## 4H-silicon carbide, Be_Si–Ti_Si center, 4H polytype, charge 0, spin 1, on the hexagonal site of Si and the quasi-cubic site of Si, about Cs symmetry, nucleus: Ti with 4 C at 1.99 to 2.06 Å, part of the defect, 4.33 Å from the atom with the most spin
DD-PBE0 on HSE06 geometries results
spin density integrated over the atom's Voronoi cell: 0.103 electrons

## GaP (gallium(III) phosphide), O_P–Te_P center, charge +1, spin 1/2, about C1 symmetry, nucleus: P with 4 Ga at 2.34 to 2.36 Å, 2.36 Å from the atom with the most spin
r2SCAN on HSE06 geometries results
remark: this charge is never the stable one
spin density integrated over the atom's Voronoi cell: 0.052 electrons

## monoclinic HfO2 (P21/c), Ta on Hf's site next to interstitial N, charge -3, spin 1/2, about C1 symmetry, nucleus: Hf with 7 O at 2.03 to 2.60 Å and 1 N at 2.23 Å, 3.42 Å from the atom with the most spin
PBEsol on HSE06 geometries results
spin density integrated over the atom's Voronoi cell: 0.024 electrons

## zinc-blende SiGe, Zn_Si, an ordered alloy, charge 0, spin 1, about C3v symmetry, nucleus: Si with 4 Ge at 2.37 to 2.41 Å, 2.37 Å from the atom with the most spin, mean of 3 alike
HSE06 hybrid DFT results
remark: probably depends on the cell's size
spin density integrated over the atom's Voronoi cell: 0.011 electrons
s contribution to the site's PAW-sphere spin magnetisation: -0.001 electrons
p-projected spin magnetization within the atom's PAW sphere: 0.003 electrons
N_d↑ − N_d↓ in the atom's PAW sphere: 0.002 electrons

## cassiterite (stannic oxide), Hg_Sn, charge 0, spin 1, about D2h symmetry, nucleus: Hg with 6 O at 2.13 to 2.17 Å, part of the defect and with the most spin
DD-PBE0 on HSE06 geometries results
spin density integrated over the atom's Voronoi cell: 0.443 electrons

## AlN (aluminum nitride), Mn_Al, charge +1, spin 3/2, about Cs symmetry, nucleus: Mn with 4 N at 1.87 to 1.90 Å, part of the defect and with the most spin
PBEsol on HSE06 geometries results
spin density integrated over the atom's Voronoi cell: 2.662 electrons

## monoclinic zirconium dioxide, Nb_Zr–Va_O center, charge -2, spin 1/2, on the O site with 4 Zr at a mean 2.21 Å, about C1 symmetry, nucleus: Zr with 6 O at 2.08 to 2.26 Å, 3.2 Å from the atom with the most spin
HSE06 hybrid DFT results
spin density integrated over the atom's Voronoi cell: -0.014 electrons
s contribution to the site's PAW-sphere spin magnetisation: -0.005 electrons
p-projected spin magnetization within the atom's PAW sphere: -0.001 electrons
N_d↑ − N_d↓ in the atom's PAW sphere: -0.009 electrons

## HfZrO4 (HZO) (Pc, monoclinic), Ga_Hf–W_Hf center, polar orthorhombic phase, Hf and Zr in alternate (001) planes, charge -2, spin 3/2, about C1 symmetry, nucleus: Ga with 6 O at 1.93 to 2.19 Å, part of the defect, 3.52 Å from the atom with the most spin
HSE06 hybrid DFT results
spin density integrated over the atom's Voronoi cell: 0.006 electrons
s contribution to the site's PAW-sphere spin magnetisation: 0.005 electrons
p-projected spin magnetization within the atom's PAW sphere: 0.003 electrons
N_d↑ − N_d↓ in the atom's PAW sphere: 0.001 electrons

## Si (silicon), In_Si–Co_i center, charge 0, spin 1, about C3v symmetry, nucleus: Si with 4 Si at 2.33 to 2.39 Å and 1 Co at 2.46 Å, 2.46 Å from the atom with the most spin, mean of 3 alike
HSE06 hybrid DFT results
spin density integrated over the atom's Voronoi cell: 0.019 electrons
s contribution to the site's PAW-sphere spin magnetisation: 0.002 electrons
p-projected spin magnetization within the atom's PAW sphere: 0.015 electrons
N_d↑ − N_d↓ in the atom's PAW sphere: -0.003 electrons

## alpha-quartz silicon dioxide (P3221, trigonal), Hf_Si–Cu_i center, charge +2, spin 1/2, about C1 symmetry, nucleus: Cu with 4 O at 1.89 to 2.24 Å, part of the defect and with the most spin
PBEsol on HSE06 geometries results
spin density integrated over the atom's Voronoi cell: 0.605 electrons

## Ge (germanium), Ag_Ge, at the measured lattice, charge -2, spin 1/2, about Cs symmetry, nucleus: Ag with 4 Ge at 2.43 to 2.48 Å, part of the defect, 2.48 Å from the atom with the most spin
DD-PBE0 on HSE06 geometries results
remark: probably depends on the cell's size; sensitive to the k-mesh
spin density integrated over the atom's Voronoi cell: 0.125 electrons

## A-lanthana, Al_La–Va_O center, charge +1, spin 1/2, on the O site with 6 La at a mean 2.73 Å, about Cs symmetry, nucleus: La with 7 O at 2.35 to 2.77 Å, 3.82 Å from the atom with the most spin, mean of 2 alike
DD-PBE0 on HSE06 geometries results
spin density integrated over the atom's Voronoi cell: 0.001 electrons

## GaAs (gallium(III) arsenide), C_As–Ga_As center, charge 0, spin 1/2, about Cs symmetry, nucleus: Ga with 4 As at 2.45 to 2.48 Å, 6.04 Å from the atom with the most spin, mean of 2 alike
HSE06 hybrid DFT results
remark: probably depends on the cell's size
spin density integrated over the atom's Voronoi cell: 0.013 electrons
s contribution to the site's PAW-sphere spin magnetisation: 0.001 electrons
p-projected spin magnetization within the atom's PAW sphere: 0.010 electrons
N_d↑ − N_d↓ in the atom's PAW sphere: 0.002 electrons

## HfSiO4 (hafnium orthosilicate) (I41/amd, tetragonal), Si_Hf–Y_Hf center, charge 0, spin 1/2, about Cs symmetry, nucleus: Hf with 8 O at 2.08 to 2.29 Å, 4.13 Å from the atom with the most spin
DD-PBE0 on HSE06 geometries results
remark: a lower, rearranged state exists
spin density integrated over the atom's Voronoi cell: 0.000 electrons

## InP (indium(III) phosphide), N_P–Va_P center, charge 0, spin 1/2, about C1 symmetry, nucleus: In with 1 N at 2.25 Å and 2 P at 2.64 Å, with the most spin
DD-PBE0 on HSE06 geometries results
remark: this charge is never the stable one
spin density integrated over the atom's Voronoi cell: 0.322 electrons

## β-silicon nitride, C_Si–Hf_Si center, charge -1, spin 1/2, about Cs symmetry, nucleus: N with 1 C at 1.46 Å and 2 Si at 1.74 to 1.78 Å, 1.46 Å from the atom with the most spin, mean of 2 alike
r2SCAN on HSE06 geometries results
spin density integrated over the atom's Voronoi cell: 0.053 electrons